DFT results

With rev-vdW-DF2, we obtain for Al(CH3)3 on O-precovered Ru(0001) (9.8 O/nm²) (1.02 nm² cell) (remark: this method missed its lab check on clean surfaces; an adsorbed state may be short-lived) an adsorption energy (negative if bound) of -1.47 eV and a change in adsorption energy from the clean surface (positive if weaker) of 0.40 eV. Calculations on substitutional Cd on the Ga site at a mixed-type threading dislocation with b = a + c in gallium(III) nitride (#186) (Burgers vector 1/3⟨11-23⟩, line along [0001], glide plane (1-100), lowest core structure found, one defect per 10.4 Å of line) with dielectric-dependent r2SCAN hybrid on r2SCAN geometries (remark: the same calculation in r2SCAN missed its lab check in Si; may not be converged with the cell's size) yield a binding energy to the dislocation (positive if they attract, charge -1) of 1.94 eV.